{"compound": "reaction Rh(cod)(Cp)* → Rh(Cp)* + cod* on Rh(111) precovered with 5.1 O per nm²", "system": "1.57 nm² cell, cod: 1,5-cyclooctadiene", "method": "optB88-vdW//rev-vdW-DF2", "remark": "the same calculation in rev-vdW-DF2 missed its lab check on clean surfaces' barriers; DFT didn't follow the whole path", "activation energy from the adsorbed reactant [eV]": 1.42}
{"compound": "reaction Al(CH3)* → Al* + CH3* on Al-terminated Al3Ta(110)", "method": "rev-vdW-DF2", "remark": "this method missed its lab check", "activation energy from the adsorbed reactant [eV]": 0.55}
{"compound": "SiF2CH3(ads) → SiFCH3(ads) + F(ads) on Si-terminated Mo3Si(110)", "method": "rev-vdW-DF2", "remark": "this method missed its lab check", "activation energy from the adsorbed reactant [eV]": 0.32}
{"compound": "MoSi2(10-11) surface reaction (CH3)3CNH* → (CH3)3CN* + H* (hexagonal crystal structure, Si-terminated slab)", "method": "r2SCAN+rVV10//rev-vdW-DF2", "remark": "the same calculation in rev-vdW-DF2 missed its lab check", "activation energy from the adsorbed reactant [eV]": 1.14}
{"compound": "the reaction CH3C(C)C(CH2)CH2* → CH3C(C)C(CH)CH2* + H* on Ru(10-15)", "method": "r2SCAN+rVV10//rev-vdW-DF2", "remark": "the same calculation in rev-vdW-DF2 missed its lab check", "activation energy from the adsorbed reactant [eV]": 1.09}
{"compound": "the reaction AlHF* → AlH* + F* on W(110)", "method": "rev-vdW-DF2", "remark": "this method missed its lab check", "activation energy from the adsorbed reactant [eV]": 1.16}
{"compound": "the reaction HF* → F* + H* on Al-terminated θ-CuAl2(001) precovered with 10.9 F per nm²", "system": "1.46 nm² cell", "method": "r2SCAN+rVV10//rev-vdW-DF2", "remark": "the same calculation in rev-vdW-DF2 missed its lab check on clean surfaces' barriers; the surface itself rearranges; the layer rearranges into a lower form than its reference; the layer has a lower arrangement that the search missed; the barrier may be too high, as the path starts above the reactants' lowest state; counts from the reactant's rearranged layer; the top may be too high, as its layer is in a higher form than the reactant's; the search may have missed a lower arrangement of the layer; may include a further rebuilding of the surface; the saddle is mainly another motion than the bond's breaking", "activation energy from the adsorbed reactant [eV]": 1.21}
{"compound": "elementary step CH2* → CH* + H* on C-covered Ir(111) with 3.9 preadsorbed C atoms per nm²", "system": "simulation cell of 1.03 nm² in the surface plane", "method": "RPBE//rev-vdW-DF2", "remark": "an adsorbed state may be short-lived; the search may have missed a lower arrangement of the layer", "activation energy from the adsorbed reactant [eV]": 0.12}
{"compound": "acac ligand loss from Al(C2H5)2(acac)* to give Al(C2H5)2* and acac* on RhAl(110) with Al/Rh termination", "system": "acac: acetylacetonate", "method": "r2SCAN+rVV10//rev-vdW-DF2", "remark": "the same calculation in rev-vdW-DF2 missed its lab check; only an estimate, as no saddle converged", "activation energy from the adsorbed reactant [eV]": 1.31, "transition-state energy relative to the gas-phase reactant [eV]": -0.68}
{"compound": "reaction MoCp(CO)(NO)* → Mo(CO)(NO)* + (Cp)* on Mo(321)", "method": "RPBE//rev-vdW-DF2", "remark": "the barrier may be too low, as DFT didn't follow the whole path; the saddle is mainly another motion than the bond's breaking", "activation energy from the adsorbed reactant [eV]": 0.27}
{"compound": "decomposition of surface-bound RuCl2(CO)2 to RuCl(CO)2* and Cl* on Ru/Si-terminated CsCl-type RuSi (110)", "method": "rev-vdW-DF2", "remark": "this method missed its lab check; the saddle has no imaginary mode on a rigid slab", "activation energy from the adsorbed reactant [eV]": 0.73}
{"compound": "the reaction Al(C2H5)3* → Al(C2H5)2* + C2H5* on Al-terminated Al3Ti(110) precovered with 6.4 I per nm²", "system": "1.4 nm² cell", "method": "r2SCAN+rVV10//rev-vdW-DF2", "remark": "the same calculation in rev-vdW-DF2 missed its lab check on clean surfaces' barriers; the barrier may be too high, as the path starts above the reactants' lowest state", "activation energy from the adsorbed reactant [eV]": 2.02, "transition-state energy relative to the gas-phase reactant [eV]": 1.21}
{"compound": "the reaction W(C6H6)2* → W(C6H6)* + C6H6* on Si-terminated tetragonal WSi2(112)", "method": "r2SCAN+rVV10//rev-vdW-DF2", "remark": "the same calculation in rev-vdW-DF2 missed its lab check; the path may rise further; the barrier may be far too high, as the path may not begin at the reactant's lowest pose; only an estimate, as no saddle converged", "activation energy from the adsorbed reactant [eV]": 2.14, "transition-state energy relative to the gas-phase reactant [eV]": 0.72}
{"compound": "[Al(N(CH3)2)2(acac)](ad) → [Al(N(CH3)2)(acac)](ad) + N(CH3)2(ad) on IrAl(110) (Al/Ir termination)", "system": "acac: acetylacetonate", "method": "optB88-vdW//rev-vdW-DF2", "remark": "the same calculation in rev-vdW-DF2 missed its lab check", "activation energy from the adsorbed reactant [eV]": 0.77, "transition-state energy relative to the gas-phase reactant [eV]": -1.87}
{"compound": "the reaction CH3C* → CH3* + C* on Al-terminated γ-TiAl(110)", "method": "r2SCAN+rVV10//rev-vdW-DF2", "remark": "the same calculation in rev-vdW-DF2 missed its lab check; the slab's lower magnetic state isn't used", "activation energy from the adsorbed reactant [eV]": 1.42}
{"compound": "reaction AlCl3* → AlCl2* + Cl* on Al/Ni-terminated NiAl(110) precovered with 7.5 Cl per nm²", "system": "simulation cell of 0.94 nm² in the surface plane", "method": "rev-vdW-DF2", "remark": "this method missed its lab check on clean surfaces' barriers; the layer rearranges into a higher form than its reference, and a lower one may exist; an adsorbed state may be short-lived; the barrier may be too high, as the path starts above the reactants' lowest state; the saddle has no imaginary mode on a rigid slab", "activation energy from the adsorbed reactant [eV]": 0.80}
{"compound": "splitting of surface-bound CHOH into surface-bound COH and one hydrogen adatom on the (001) face of beta-Mo2N terminated by molybdenum and nitrogen", "method": "optB88-vdW//rev-vdW-DF2", "remark": "the same calculation in rev-vdW-DF2 missed its lab check; the program warned about an electronic state; only an estimate, as no saddle converged", "activation energy from the adsorbed reactant [eV]": 0.39}
{"compound": "Ru(C2H5)Cl(CO)3(ads) → Ru(C2H4)Cl(CO)3(ads) + H(ads) on Al-terminated RuAl(100)", "method": "RPBE//rev-vdW-DF2", "activation energy from the adsorbed reactant [eV]": 1.80}
{"compound": "surface reaction Ni(cyclo[CCHCHCHCH])(CH2CHCH2)(ads) → Ni(CH2CHCH2)(ads) + cyclo[CCHCHCHCH](ads) on NiSi2(111) (Si termination)", "method": "RPBE//rev-vdW-DF2", "remark": "the barrier may be far too high, as the path may not begin at the reactant's lowest pose", "activation energy from the adsorbed reactant [eV]": 0.33}
{"compound": "the reaction AlH(acac)* → Al(acac)* + H* on Cu(111)", "system": "acac: acetylacetonate", "method": "optB88-vdW//rev-vdW-DF2", "remark": "the same calculation in rev-vdW-DF2 missed its lab check", "activation energy from the adsorbed reactant [eV]": 0.26}
{"compound": "CH3C(ads) → CH2C(ads) + H(ads) on Si-terminated NbSi2(10-12)", "method": "RPBE//rev-vdW-DF2", "remark": "the barrier may be too low, as DFT didn't follow the whole path", "activation energy from the adsorbed reactant [eV]": 1.00}
{"compound": "reaction cyclo[CH(SiCl)CHCHCHCH]* → cyclo[CH(Si)CHCHCHCH]* + Cl* on Si-terminated ZrSi2(021) (axes c < a < b)", "method": "rev-vdW-DF2", "remark": "this method missed its lab check", "activation energy from the adsorbed reactant [eV]": 0.39}
{"compound": "SiCl2F(ads) → SiCl2(ads) + F(ads) on Si-terminated CoSi2(111)", "method": "optB88-vdW//rev-vdW-DF2", "remark": "the same calculation in rev-vdW-DF2 missed its lab check", "activation energy from the adsorbed reactant [eV]": 0.62}
{"compound": "SiH4* → SiH3* + H* on Si-terminated C54-TiSi2(111) with 10.3 Cl/nm² preadsorbed", "system": "simulation cell of 1.36 nm² in the surface plane", "method": "optB88-vdW//rev-vdW-DF2", "remark": "the same calculation in rev-vdW-DF2 missed its lab check on clean surfaces' barriers; the surface itself rearranges; the layer rearranges into a lower form than its reference; the layer has a lower arrangement that the search missed; counts from the reactant's rearranged layer; the top may be too high, as its layer is in a higher form than the reactant's; may include a further rebuilding of the surface", "activation energy from the adsorbed reactant [eV]": 1.18}